Calculated properties

Within a mean-field microkinetic model on optB88-vdW//rev-vdW-DF2 (worse than guessing on published processes), thermal Rh ALD on Rh(211) using Rh(EtCp)(chd) and H2 (doses: 10 Pa for 2 s then 100 Pa for 10 s, with 5 s purges, chd: 1,3-cyclohexadiene) (remark: this model missed its lab check; every site acts as a step edge in the model; the precursor already loosens a ligand as it lands; the model has no sink for the precursor's carbon, so any that stays limits growth; no sign that the precursor is stable) is found to have a T_max of the ALD window (temperature scan from 50 to 400 °C) of 400 °C.